Computed values

We ran HISS on Ge on Al's site next to a vacancy of O in alpha-Al2O3 [R-3c] (net spin 1 μB at charge -2 and 0 μB at charge -3) (remark: the same atoms are lower as another defect; a lower electronic state was found; such values missed their lab check) and found that its relaxation energy in charge state -2, from the equilibrium geometry of charge state -3 is 1.38 eV, its Huang–Rhys factor for lattice relaxation after the charge-state change -3 → -2, evaluated in charge state -2 is 30, its effective phonon energy ħΩ in charge state -2, along the -2/-3 configuration coordinate is 37 meV, its relaxation energy in charge state -3, from the equilibrium geometry of charge state -2 is 1.47 eV, its Huang–Rhys factor for lattice relaxation after the charge-state change -2 → -3, evaluated in charge state -3 is 33 and its effective phonon energy ħΩ in charge state -3, along the -2/-3 configuration coordinate is 37 meV.
When an ordered monolayer of the carboxylic acid C5H10O2 (R-COOH → RCOO* + ½ H2, R = butyl) on bare TiC(100) (4.29 molecules per nm², 2 per cell) is calculated with r2SCAN+rVV10 on rev-vdW-DF2 geometries (remark: not checked against measurements), the ΔE_rxn per molecule (vs uncoated surface + gas, negative if favourable) is -1.32 eV and the work function of the unfunctionalized surface is 4.55 eV.
When Cu_i at the P-terminated core of the 90° Shockley partial in InP [#216] (Burgers vector 1/6⟨112⟩, line along ⟨110⟩, glide plane (111), core structure: glide set, with the double-period reconstruction, one defect per 16.7 Å of line) is calculated with dielectric-dependent r2SCAN hybrid on r2SCAN geometries (remark: the same calculation in r2SCAN missed its lab check in Si; includes the potential of a charged line, which depends on the cell), the defect–dislocation binding energy at midgap EF, q = -1 at the core and q = +1 in the bulk, positive for attraction is 0.48 eV.
When the gas-phase protolysis AlH(CH3)Cl + HCl → AlHCl2 + CH4 is calculated with ωB97X-D3(BJ), the 298 K reaction entropy at 1 bar is -19.9 J/(mol K) and the zero-point energy correction to the reaction enthalpy is 11.1 kJ/mol.
When a substitutional Cr impurity at the B site in BN [#216] (charge -2, spin 5/2, about Td symmetry, nucleus: B with 4 N at 1.55 to 1.57 Å, 3.61 Å from the atom with the most spin, mean of 6 alike) is calculated with DD-PBE0 on HSE06 geometries, the isotropic ¹¹B hyperfine coupling constant is -0.11 MHz, the ¹¹B anisotropic hyperfine constant b (A∥ = a + 2b) is 0.48 MHz, the ¹¹B nuclear quadrupole coupling eQV_zz/h is -0.25 MHz and the spin-up minus spin-down electron count in the atom's Voronoi cell is 0.005 electrons.
We ran r2SCAN + T-matrix and Boltzmann transport on Ru on Al's site in zinc-blende AlP [F-43m] (charge +1, no free-carrier scattering) (remark: this method missed its lab check on dopants that give free carriers; the defect's scattering is probably a little low) and found that its concentration of defects at which the phonon thermal conductivity at 300 K falls by 10% is 6e+18 cm^-3 and its concentration of defects at which the phonon thermal conductivity at 300 K falls by 50% is 8.4e+19 cm^-3.
When interstitial H next to interstitial O in cubic Y2O3 [Ia-3] (charge -1, C1 symmetry, local vibrational mode: the 3rd highest of 5, a bend or wag of H across its bond to O) is calculated with r²SCAN, the fraction of the mode's kinetic energy localized on the defect's H atom is 0.79, the fraction of the mode's kinetic energy localized on the defect's O atom is 0.09, the fraction of the mode's kinetic energy on one O atom 2.44 Å from the defect O atom is 0.06 and the angular deviation from ⟨111⟩ of the motion of the hydrogen atom in the defect is 10 °.
When a surface Ge atom (bonded to H and 2 Ge, and to Zn of the adsorbate; 1.4 Å below the adsorbate-free surface's top heavy atom) beside reacted ZnEt2 (split into C2H5Zn (on Ge and O) and C2H5 (on Si)) on OH/H-terminated Si0.5Ge0.5(100) (OH on Si and H on Ge of each dimer, alternating sides along the row) (adsorbate coverage of 0.82 per nm²) is calculated with r2SCAN ΔSCF on r2SCAN+rVV10 geometries (remark: its lab check passed, but had no case like this; one random arrangement of the alloy; a 3p hole stands in for the 3d one; other products may be lower), the binding energy Eb of the germanium 3d5/2 level with respect to the vacuum level of the surface without adsorbates (calibrated to one measured line) is 33.26 eV, the Ge 3d5/2 relative binding energy (substrate line set to zero) is -0.06 eV, the initial-state term of ΔEB(Ge 3d5/2) relative to the substrate line is -0.26 eV and the Ge 3d5/2 final-state shift vs. the substrate line is 0.20 eV.
When a single Pb atom on free-standing 1H-MoS2 monolayer with a double O_S substitution at one S column is calculated with RPBE on r2SCAN+rVV10 geometries (remark: not checked against measurements; assumes that the spin changes freely), the penetration barrier through the sheet from the landing site is 7.36 eV.
We ran HSE06 on a substitutional Co impurity at the Ti site in anatase TiO2 (charge 0, spin 1/2, about C2v symmetry, nucleus: O with 2 Ti at 1.90 to 1.98 Å and 1 Co at 1.91 Å, 1.91 Å from the atom with the most spin, mean of 2 alike) (remark: a lower, rearranged state exists) and found that its principal component of A(¹⁷O) with the smallest absolute value is -0.11 MHz, its intermediate-magnitude principal value of the ¹⁷O hyperfine tensor is -0.34 MHz, its largest-magnitude principal value of the ¹⁷O hyperfine tensor is 12.5 MHz and its core correction A1c to the ¹⁷O Fermi-contact hyperfine coupling is -4.94 MHz.
When zinc blende AlN with Y on 8.33% of the cation sites (stress-free, one quasi-random Al44Y4N48 cell) is calculated with GGA-PBEsol (remark: not checked against measurements), the relative energy with respect to the wurtzite phase is 33.1 meV per formula unit.
We ran r2SCAN+rVV10 on the band of the C-C stretch of CH bonded to two C and Ru (mixed with the bend of CH bonded to two C and Ru; the highest in wavenumber of 4 such; 4 modes per cell) at the reacting site after the step RuCp2 → C10H9Ru* + H* (RuCp2 dissociates at a C-H bond of a ring) on Ru(0001) (clean) (in-plane cell area of 1.0 nm²) (remark: the product may have lower forms) and found that its mean bond distance of the stretching bonds is 1.428 Å, its interatomic force constant along the bond axis, from the Cartesian Hessian is 27.8 eV/Å² and its fraction of the band's vibrational character from the assigned motion is 62 %.
We ran r2SCAN+rVV10 on cluster of 3 Nb atoms on Ir(111) (most favorable lying-down configuration) and found that its closest Nb···Nb contact within the cluster is 3.12 Å, its d_min(Ir_surf) is 2.40 Å, its Bader charge transfer from the cluster to the support (positive when the cluster loses electrons) is 2.79 e, its cluster net spin magnetic moment from Hirshfeld analysis is 0.0 μ_B and its cluster–substrate binding energy excluding the relaxation of the detached cluster (positive = bound) is 16.45 eV.
We ran RPBE on MgF2 [#136] (rutile-type lattice, shear plane (110), shear direction [001], with relaxation of all other stresses) (remark: the same calculation in r2SCAN missed its lab check) and found that its theoretical shear strength at the first true-stress peak is 8.68 GPa.
When Si on Hf's site next to interstitial H in HfSiO4 [I41/amd] (in its lowest form at each charge) is calculated with r²SCAN (remark: the supercell may bias an open shell's anisotropy; not checked against measurements), the minimum principal component of the elastic dipole tensor, charge state +2, Fermi level at the valence band maximum (positive for expansion) is -18.3 eV, the median eigenvalue of Pij for q = +2 and EF = Ev (positive = lattice expansion) is -6.1 eV and the maximum eigenvalue of the elastic dipole tensor Pij for q = +2 and EF = E_VBM (positive = expansive) is 10.8 eV.
When a Ga–Cu defect pair (Ga_Si–Cu_i) in quartz (SiO2) [#154] (charge 0, atom: Cu with 4 O at 1.98 to 2.41 Å, part of the defect) is calculated with PBEsol ΔSCF on r2SCAN geometries (remark: such values missed their lab check, which had only other elements), the ΔEB(Cu 2p) relative to Cu_i (q = +1) is -1.56 eV.
We ran r2SCAN+rVV10 on the ligand transfer F* + Zn(CH3)2 → CH3* + ZnF(CH3), which hands CH3 to a top In atom (originally bonded to 3 O and 3 F) on F-terminated bixbyite In2O3(111) (3.4 F nm⁻²) (surface area of 1.78 nm² per cell) and found that its r(C–In) for the newly formed bond, product is 2.20 Å.
When the surface reaction SiH4* → SiH3* + H* on nickel-terminated δ-Ni2Si(100) (axes b < a < c) precovered with 13.4 silicon atoms/nm² (in-plane cell area 1.05 nm²) is calculated with harmonic transition-state theory on RPBE//rev-vdW-DF2 (remark: the surface itself rearranges; the reactant is unbound in this method, so this means little), the log10 k_fwd (s⁻¹) at 200 °C is 4.8, the log10 k_fwd (s⁻¹) at 300 °C is 6.0 and the log10 k_fwd (s⁻¹) at 400 °C is 6.8.
We ran DD-PBE0 on HSE06 geometries on a Zr–O defect pair (Zr_La–O_i) in hexagonal La2O3 [#164] (charge 0, spin 1/2, about Cs symmetry, nucleus: La with 7 O at 2.37 to 2.72 Å, 2.42 Å from the atom with the most spin) (remark: this charge is never the stable one) and found that its spin-up minus spin-down electron count in the atom's Voronoi cell is 0.015 electrons.
We ran RPBE on a Mg adatom on Pt(111) (remark: the same calculation in r2SCAN+rVV10 missed its lab check on metal adatoms) and found that its ΔE_ads from the free atom (negative = exothermic) is -2.661 eV.
When Si_Hf near the a-HfO2/a-In3GaZn2O8 interface (0.2 Å into the amorphous In3GaZn2O8 from interface 1, at a site bonded to 6 O, Fermi level at the VBM of amorphous In3GaZn2O8, against Si and hcp Hf) is calculated with r²SCAN (remark: one site in one model; not checked against measurements), the defect formation energy in charge state +1 is 3.27 eV.
We ran optB88-vdW//rev-vdW-DF2 on Al–CH₃CH(CH₂)CH₃ bond scission in adsorbed Al(CH₃CH(CH₂)CH₃)2(EtCp) giving Al(CH₃CH(CH₂)CH₃)(EtCp)* + CH₃CH(CH₂)CH₃* on RuAl(110) with mixed Al/Ru termination (remark: the same calculation in rev-vdW-DF2 missed its lab check) and found that its Ea,app (from the gas-phase reactant) is -3.08 eV.
We ran r²SCAN on N on Si's site with added H near the SiO2/Si(001) interface, model 3 (depth in Si = 7.3 Å, relative to interface 1) (remark: one site in one model; one charge is only metastable; the passivant doesn't stay bonded at the defect; the same calculation in HSE06 missed its lab check) and found that its +1/0 CTL with respect to the VBM of Si is -0.56 eV.
We ran rev-vdW-DF2 on H2O on the Al-terminated (100) surface of NiAl and found that its shortest adsorbate-to-substrate O–Al bond distance is 1.99 Å and its adsorbate O–H bond length is 0.99 Å.
We ran r2SCAN molecular dynamics on one impact of a neutral 25 eV Kr atom on bare (111) face of Cu (normal impact on a slab at 0 K, aimed 0.1 Å away from the topmost Cu, with a top Cu atom 0.10 Å off the incident axis and another Cu, 2.1 Å deep, 1.36 Å off it, signed depth from the topmost host atom, negative outward) (remark: one trajectory, not a mean) and found that its kinetic energy of the impinging particle at a simulation time of 1.3 fs is 25.04 eV, its kinetic energy of the impinging particle at a simulation time of 9.8 fs is 25.01 eV, its kinetic energy of the impinging particle at a simulation time of 18.4 fs is 24.86 eV, its kinetic energy of the impinging particle at a simulation time of 27.1 fs is 23.73 eV, its kinetic energy of the impinging particle at a simulation time of 36.4 fs is 13.12 eV and its kinetic energy of the impinging particle at a simulation time of 38.7 fs is 8.16 eV.
When an O atom (bonded to 1 In and 2 Zn; 3.18 Å from the defect) at an O vacancy (charge +2; the missing O was bonded to 1 In and 2 Ga; nearest metals Ga at 1.8 Å, In at 2.4 Å, Ga at 2.7 Å, Ga at 3.2 Å and In at 3.6 Å) in amorphous 1:1:2 indium-gallium-zinc oxide is calculated with LAK on r2SCAN geometries (remark: such values missed their lab check; a learned potential made the glass), the electric quadrupole coupling constant C_Q of the O-17 nucleus is -3.60 MHz.
When the etch step (*C)2(*CH)CH + CH3(g) → (*C)2(*CH)C• + CH4(g) (CH3• taking H) on diamond(100)-(2×1) with each dimer atom capped by one H (simulation cell of 1.01 nm²) is calculated with HSE06-D3(BJ)//r2SCAN+rVV10 (remark: not checked against measurements), the ΔE_ads prior to reaction (< 0 when bound) is -0.13 eV, the overall reaction energy (isolated reactants to isolated products) is -0.10 eV, the reaction energy ΔEr (free reactants to adsorbed products, desorption excluded) is -0.26 eV and the energy required to desorb the volatile reaction product is 0.15 eV.
We ran ωB97M-V/SMD//B3LYP-D4 on the intermediate in the aqueous cleavage of the Si-Si bond of SiF3-SiH2BH3⁻ (a cluster model of boron-doped silicon) by F⁻ (3 further explicit waters, etchant at 1 mol/L, associative path; at this point: adduct) (remark: continuum solvation is poor at so high a charge) and found that its Wiberg bond order between the central Si and the leaving Si is 0.91, its IAO charge on the central Si atom is 1.63 e and its IAO charge q(Si) of the leaving atom is 0.23 e.
When Fe solute in IrSi [#62] (rich limits from the elemental reference phases or the onset of spontaneous vacancy formation, neglecting secondary compound phases) is calculated with PBEsol on r2SCAN geometries (remark: the same calculation in r2SCAN missed its lab check; this route is in doubt), the activation energy for Ir-vacancy-mediated diffusion at equilibrium under Ir-rich conditions, referenced to the most stable site is 4.65 eV and the Q (V_Ir mechanism, equilibrium, Si-rich, from the most stable site) is 3.19 eV.
We ran HSE06+D3(BJ)//r2SCAN+rVV10 on an adsorbed Cr monomer on ML 1T-PtSe2 (remark: the same calculation in r2SCAN+rVV10 missed its lab check on metal adatoms; the program warned about an electronic state; may depend on the cell and k-mesh) and found that its ΔE_ads from the free atom (negative = exothermic) is -1.572 eV.
We ran CCSD(T)//ωB97X-D3(BJ) on the gas-phase dissociative electron attachment e⁻ + Ni(CO)(PF3) → Ni(CO) + PF3⁻ (remark: not checked against measurements; some of this molecule's thresholds have a large triples correction) and found that its reaction threshold energy from thermochemistry at 0 K is 2.06 eV.
When La,Ta co-doped antipolar orthorhombic Pbca HfO2 with 6.25% La and 6.25% Ta on the cation sites (on a (001) polar-phase template at +2% epitaxial strain, in its own energetically favored orientation, one Hf28La2Ta2O64 quasirandom configuration) is calculated with HSE06 on r2SCAN+rVV10 geometries (remark: not checked against measurements), the HOMO energy relative to the polar Pca2_1 film, anion-aligned is 0.07 eV and the lowest unoccupied level relative to that of the polar Pca21 film, aligned at the anions is -0.18 eV.